AgCo₂Ni in P3m1 (uniaxially strained by -0.5% along [0001]) was studied in DFT (PBEsol), where its net magnetic moment equals 0.96 μB per atom.